Relaxed structures from a DFT study of Ta on Ga's site in GaAl3P4 (P-43m)

They can include metastable forms and reference structures, such as a clean host or a free molecule. Learned potentials proposed many of the starting structures, and made any amorphous part.

A periodic cell (Al36Ga11P48Ta, charge +2), relaxed in r2SCAN:
96
Lattice="5.4726 10.9453 5.4726 5.4726 5.4726 -10.9453 -5.4726 10.9453 -5.4726" pbc="T T T"
Al 0.052 13.645 -13.634
P 1.37 15.058 -12.296
Al 2.7 8.259 -10.895
Ga 0.005 10.959 -10.938
Al 2.747 13.683 -10.93
Ga 0 16.424 -10.923
Al 2.734 19.15 -10.934
P 4.107 9.599 -9.576
P 1.371 12.323 -9.573
P -1.372 15.055 -9.572
P 4.101 15.06 -9.571
P 1.37 17.79 -9.571
P 4.103 20.525 -9.577
Al -2.691 11.003 -8.254
Al 2.69 5.53 -8.163
Al -0.005 8.226 -8.197
Al 5.427 8.258 -8.165
Al 2.734 10.961 -8.199
Al 0.012 13.698 -8.212
Al 5.461 13.682 -8.217
Al 2.731 16.42 -8.204
Al 5.462 19.151 -8.21
Al 2.734 21.885 -8.214
P 4.104 6.849 -6.828
P 1.373 9.582 -6.844
P 6.85 9.579 -6.835
P -1.355 12.322 -6.842
P 4.103 12.325 -6.842
P 1.372 15.052 -6.836
P 6.823 15.061 -6.841
P 4.095 17.796 -6.843
P 1.366 20.528 -6.844
P 6.838 20.521 -6.847
P 4.097 23.26 -6.847
Al 2.748 2.753 -5.477
Ga 0.008 5.486 -5.468
Al 2.734 8.225 -5.46
Ta -5.468 10.933 -5.467
Ga 5.46 10.948 -5.476
Ga 0.022 10.952 -5.473
Al 8.164 13.648 -5.523
Al -2.692 13.731 -5.518
Al 2.736 13.684 -5.47
Ga -0.003 16.421 -5.485
Ga 5.45 16.428 -5.472
Al 2.723 19.157 -5.481
Al -2.69 8.173 -5.42
P 1.373 6.851 -4.101
P -1.35 9.586 -4.103
P 4.109 9.579 -4.101
P -4.094 12.338 -4.095
P 1.374 12.318 -4.103
P 6.845 12.317 -4.105
P 9.556 15.037 -4.078
P -1.362 15.052 -4.096
P 4.101 15.056 -4.107
P 1.367 17.79 -4.1
P 6.827 17.798 -4.104
P 4.096 20.521 -4.111
Al 0.051 2.786 -2.773
Al -0.052 19.12 -2.781
Al -2.723 5.471 -2.723
Al 2.746 5.489 -2.739
Al 0.014 8.211 -2.725
Al 5.475 8.211 -2.736
Al -2.692 10.905 -2.692
Al 2.741 10.947 -2.742
Al 0.011 13.678 -2.738
Al 5.463 13.684 -2.749
Al 2.731 16.412 -2.737
P 1.37 4.125 -1.366
P -1.37 6.855 -1.37
P 4.103 6.853 -1.369
P 1.374 9.587 -1.372
P -1.369 12.327 -1.368
P 4.101 12.322 -1.377
P 6.834 15.047 -1.377
P 1.368 15.052 -1.369
P -1.373 17.777 -1.372
P 4.099 17.788 -1.375
P 1.392 20.509 -1.389
Ga 0.001 5.498 0.001
Al 2.728 8.209 -0.011
Ga -0.002 10.936 -0.001
Ga 5.473 10.955 -0.022
Al 2.735 13.678 -0.01
Ga -0.001 16.404 -0.001
P 1.37 6.852 1.371
P 4.104 9.589 1.35
P 1.367 12.324 1.368
P 6.841 12.325 1.354
P 4.098 15.047 1.365
P 1.371 17.775 1.371
Al 2.723 5.468 2.724
Al 2.694 10.905 2.695
P 4.1 12.329 4.1

A periodic cell (Al36Ga11P48Ta, atomic moments summing to 1.2 μB), relaxed in r2SCAN:
96
Lattice="5.4726 10.9453 5.4726 5.4726 5.4726 -10.9453 -5.4726 10.9453 -5.4726" pbc="T T T"
Al -0.001 13.664 -13.661
P 1.368 15.051 -12.313
Al 2.717 8.23 -10.942
Ga 0 10.949 -10.946
Al 2.736 13.684 -10.944
Ga -0.003 16.421 -10.946
Al 2.736 19.156 -10.94
P 4.103 9.58 -9.576
P 1.371 12.316 -9.578
P -1.369 15.051 -9.577
P 4.104 15.05 -9.578
P 1.369 17.788 -9.575
P 4.103 20.527 -9.576
Al 2.714 5.472 -8.188
Al 0.002 8.21 -8.21
Al 5.471 8.231 -8.187
Al -2.716 10.946 -8.23
Al 2.735 10.946 -8.209
Al 0.002 13.681 -8.213
Al 5.471 13.682 -8.208
Al 2.736 16.416 -8.211
Al 5.47 19.155 -8.211
Al 2.734 21.888 -8.206
P 4.098 6.846 -6.843
P 1.369 9.578 -6.842
P 6.843 9.591 -6.828
P -1.371 12.319 -6.847
P 4.099 12.318 -6.844
P 1.369 15.047 -6.847
P 6.839 15.05 -6.842
P 4.101 17.79 -6.846
P 1.365 20.523 -6.841
P 6.833 20.531 -6.847
P 4.096 23.254 -6.832
Al 2.735 2.737 -5.47
Ga -0.001 5.476 -5.472
Al -2.717 8.192 -5.472
Al 2.732 8.208 -5.471
Ga -0.001 10.948 -5.475
Ga 5.463 10.948 -5.466
Al -2.714 13.704 -5.474
Al 2.735 13.683 -5.473
Al 8.187 13.662 -5.472
Ga 0.006 16.421 -5.481
Ga 5.472 16.422 -5.473
Al 2.739 19.157 -5.477
P 1.367 6.843 -4.101
P -1.368 9.579 -4.103
P 4.098 9.575 -4.103
P 1.37 12.316 -4.104
P 6.828 12.308 -4.095
P -4.061 12.359 -4.06
P 9.536 15.01 -4.063
P -1.355 15.063 -4.102
P 4.104 15.051 -4.107
P 1.377 17.781 -4.116
P 6.842 17.79 -4.102
P 4.116 20.52 -4.116
Al 0.004 2.758 -2.756
Al 0 19.135 -2.757
Al -2.737 5.473 -2.737
Al 2.736 5.473 -2.737
Al 0.001 8.211 -2.736
Al 5.472 8.21 -2.737
Al -2.715 10.945 -2.714
Al 2.734 10.943 -2.736
Al 0.005 13.684 -2.736
Al 5.468 13.684 -2.733
Al 2.738 16.416 -2.738
P 1.37 4.107 -1.37
P -1.372 6.846 -1.372
P 4.102 6.845 -1.373
P 1.368 9.578 -1.368
P -1.362 12.324 -1.361
P 4.098 12.316 -1.371
P 6.829 15.047 -1.356
P 1.369 15.054 -1.369
P -1.373 17.791 -1.373
P 4.112 17.782 -1.376
P 1.408 20.484 -1.408
Ta 0 0.004 0.001
Ga -0.001 5.475 -0.001
Al 2.737 8.209 -0.001
Ga -0.001 10.946 0
Ga 5.471 10.949 0
Al 2.734 13.682 -0.002
Ga -0.001 16.423 0
P 1.368 6.845 1.369
P 4.103 9.578 1.366
P 1.361 12.319 1.361
P 6.843 12.317 1.369
P 4.098 15.059 1.36
P 1.371 17.791 1.371
Al 2.735 5.474 2.736
Al 2.716 10.942 2.717
P 4.062 12.357 4.061

A periodic cell (Al36Ga11P48Ta, charge -1, atomic moments summing to 1.5 μB), relaxed in r2SCAN:
96
Lattice="5.4726 10.9453 5.4726 5.4726 5.4726 -10.9453 -5.4726 10.9453 -5.4726" pbc="T T T"
Al 2.738 21.886 -13.678
P 1.368 15.047 -12.317
P 4.107 17.783 -12.307
P 4.097 23.264 -12.316
Al 2.727 13.68 -10.947
Ga 0.002 16.411 -10.949
Ga 5.468 16.418 -10.945
Al 2.737 19.149 -10.941
Ga 5.476 21.897 -10.939
P 4.101 9.572 -9.576
P 1.369 12.308 -9.576
P -1.37 15.046 -9.579
P 4.103 15.041 -9.579
P 1.367 17.784 -9.573
P 6.828 17.786 -9.585
P 4.104 20.522 -9.578
Al 5.486 8.217 -8.203
Al 2.734 10.932 -8.214
Al -0.002 13.672 -8.214
Al 5.469 13.673 -8.206
Al 2.735 16.407 -8.213
Al 8.185 16.406 -8.226
Al 5.472 19.153 -8.209
Al 2.739 21.885 -8.203
Al 8.204 21.878 -8.21
Al 5.474 24.625 -8.212
P 4.1 6.839 -6.851
P 9.498 17.85 -6.912
P 1.367 9.571 -6.845
P 6.842 9.583 -6.828
P -1.373 12.313 -6.845
P 4.095 12.307 -6.84
P 1.367 15.04 -6.847
P 6.838 15.039 -6.844
P 4.098 17.784 -6.846
P 1.365 20.52 -6.839
P 6.828 20.528 -6.84
P 4.102 23.254 -6.834
Al -2.732 8.204 -5.463
Al 2.732 8.197 -5.477
Ga -0.002 10.936 -5.47
Ga 5.47 10.939 -5.46
Al -2.723 13.692 -5.457
Al 2.737 13.681 -5.469
Al 8.194 13.671 -5.454
Ga 0.011 16.413 -5.472
Ga 5.476 16.412 -5.474
Al 2.738 19.155 -5.471
Al 8.182 19.166 -5.465
Ga 5.466 21.887 -5.473
Al 2.735 24.613 -5.465
P 1.37 6.835 -4.102
P -1.365 9.573 -4.101
P 4.094 9.568 -4.105
P -4.056 12.339 -4.061
P 1.369 12.313 -4.104
P 6.829 12.303 -4.092
P 4.105 15.048 -4.102
P 9.552 15.008 -4.072
P -1.356 15.057 -4.1
P 1.379 17.776 -4.112
P 6.841 17.777 -4.097
P 4.12 20.512 -4.113
Al 2.735 5.461 -2.738
Al 0.004 8.207 -2.741
Al 5.472 8.207 -2.736
Al -2.733 10.934 -2.738
Al 2.731 10.935 -2.736
Al 0.001 13.676 -2.732
Al 5.473 13.682 -2.729
Al 2.739 16.41 -2.728
Al 8.197 16.389 -2.73
Al 0.016 19.141 -2.744
Al 5.473 19.14 -2.736
Al 2.75 21.862 -2.746
P 1.371 4.101 -1.371
P -1.374 6.843 -1.375
P 4.104 6.835 -1.372
P 1.368 9.57 -1.363
P 4.096 12.31 -1.37
P 1.365 15.047 -1.364
P 4.111 17.777 -1.367
P 1.411 20.475 -1.387
P 6.836 15.038 -1.35
Ga -0.003 5.466 -0.001
Al 2.741 8.202 0.004
Ga 5.47 10.939 0.008
Al 2.733 13.679 0.005
Ga 5.475 16.41 -0.004
P 1.368 6.838 1.369
P 4.103 9.568 1.374
P 6.847 12.303 1.375
P 4.102 15.056 1.359
P 1.375 17.785 1.376
Al 5.477 13.696 2.712
Ta 5.452 10.975 5.446

A periodic cell (Al36Ga11P48Ta, charge +1, atomic moments summing to 0.6 μB), relaxed in r2SCAN:
96
Lattice="5.4726 10.9453 5.4726 5.4726 5.4726 -10.9453 -5.4726 10.9453 -5.4726" pbc="T T T"
Al 0.024 13.65 -13.645
P 1.369 15.055 -12.309
Al 2.704 8.248 -10.916
Ga -0.001 10.952 -10.938
Al -2.729 13.686 -10.947
Al 2.742 13.684 -10.94
Ga -0.001 16.421 -10.938
Al 2.733 19.152 -10.939
P 4.103 9.592 -9.574
P 1.37 12.321 -9.576
P -1.37 15.052 -9.577
P 4.103 15.055 -9.576
P 1.368 17.787 -9.574
P 4.103 20.521 -9.577
Al 2.713 5.498 -8.185
Al -0.002 8.213 -8.201
Al 5.449 8.245 -8.177
Al -2.713 10.973 -8.231
Al 2.733 10.955 -8.205
Al 0.006 13.688 -8.213
Al 5.467 13.682 -8.214
Al 2.733 16.416 -8.208
Al 5.466 19.152 -8.207
Al 2.733 21.88 -8.21
P 4.101 6.844 -6.839
P 1.37 9.579 -6.844
P 6.846 9.583 -6.834
P -1.364 12.319 -6.845
P 4.101 12.321 -6.844
P 1.371 15.049 -6.842
P 6.832 15.055 -6.841
P 4.097 17.791 -6.843
P 9.562 17.835 -6.847
P 1.365 20.522 -6.841
P 6.832 20.527 -6.844
P 4.096 23.25 -6.839
Ga 0.009 5.476 -5.472
Al 2.733 8.214 -5.468
Ga 0.009 10.948 -5.474
Ga 5.461 10.945 -5.474
Al 8.169 13.645 -5.498
Al -2.698 13.722 -5.497
Al 2.736 13.682 -5.472
Ga 0.002 16.42 -5.483
Ga 5.461 16.422 -5.472
Al 2.729 19.154 -5.475
Al -2.695 8.173 -5.444
P 1.371 6.847 -4.103
P -1.361 9.583 -4.103
P 4.104 9.574 -4.105
P 1.373 12.315 -4.105
P 6.833 12.302 -4.1
P -4.086 12.371 -4.095
P 9.547 14.999 -4.083
P -1.356 15.06 -4.099
P 4.104 15.05 -4.106
P 1.374 17.778 -4.108
P 6.835 17.79 -4.102
P 4.099 20.519 -4.104
Al 0.028 2.771 -2.764
Al -0.023 19.123 -2.77
Al -2.73 5.47 -2.728
Al 2.743 5.482 -2.74
Al 0.008 8.212 -2.731
Al 5.473 8.209 -2.738
Al -2.716 10.928 -2.717
Al 2.738 10.942 -2.741
Al 0.008 13.679 -2.739
Al 5.467 13.679 -2.742
Al 2.736 16.408 -2.736
P 1.373 4.119 -1.371
P 4.104 6.849 -1.371
P -1.37 6.85 -1.372
P 1.372 9.582 -1.369
P -1.371 12.324 -1.372
P 4.101 12.316 -1.374
P 1.368 15.049 -1.368
P 6.839 15.044 -1.373
P -1.374 17.781 -1.375
P 4.11 17.776 -1.375
P 1.401 20.472 -1.387
Ga 0.001 5.486 0
Al 2.733 8.209 -0.004
Ga -0.001 10.942 -0.001
Ga 5.473 10.95 -0.009
Al 2.737 13.678 -0.005
Ga -0.001 16.411 0
Ta 0.004 21.877 0.004
P 1.37 6.848 1.37
P 4.106 9.583 1.362
P 1.371 12.319 1.373
P 6.842 12.317 1.364
P 4.101 15.051 1.362
P 1.372 17.779 1.374
Al 2.73 5.469 2.729
Al 2.718 10.924 2.719
